{"compound": "Mg2MnCl6", "space_group": "#12", "system": "ultrathin sheet, 2 ML", "method": "HSE06", "CBM effective mass [m₀]": 1.18}
{"compound": "Mg2GeSe4", "space_group": "#121", "method": "LAK", "CBM effective mass [m₀]": 0.74}
{"compound": "BSe (boron monoselenide)", "space_group": "#42", "system": "ultrathin sheet, 4 ML", "method": "revTPSS", "remark": "doubtful", "CBM effective mass [m₀]": 0.30}
{"compound": "CsLiCdO2", "space_group": "P-1", "method": "PBEsol", "remark": "doubtful: it relaxed to a cell whose proportions differ from the given one's by over 8%", "CBM effective mass [m₀]": 0.33}
{"compound": "HfPt3S8", "space_group": "C2/m", "system": "sheet, 2 layers", "method": "rVV10", "CBM effective mass [m₀]": 0.31}
{"compound": "Cs2SrMgBi2", "space_group": "#115", "method": "r2SCAN", "CBM effective mass [m₀]": 0.14}
{"compound": "Mg2Cd2ZnS5", "space_group": "#8", "method": "r2SCAN", "CBM effective mass [m₀]": 0.23}
{"compound": "GaAlSTeSe", "space_group": "P1", "method": "r2SCAN", "CBM effective mass [m₀]": 0.50}